Task: estimate the r²SCAN+rVV10 result for ordered Mg0.5Cd0.5Te in P3m1.
Answer: volume 34 Å³ per atom

Q: What does r2SCAN give for Nd2TcN3 in Immm?
A: The volume is 15 Å³ per atom.

Task: estimate the r2SCAN result for Cu2InAlSeS3 in P1.
Answer: volume 21 Å³ per atom

Q: What does r²SCANh give for MgHg8Zn7O16 in C2/m?
A: The volume is 13 Å³ per atom.